Computed values

Ag2In2Bi (Cm) by DFT-PBEsol → mean distance d_avg of the 11 nearest atoms from the Bi site 3.196 Å